DFT results

Crystal  Space group  Method  Remark  Mixing energy relative to Rh and Ru in the Fm$\bar{3}$m structure [meV/atom]
RuRh  P4/mmm  SCAN  doubtful  1.562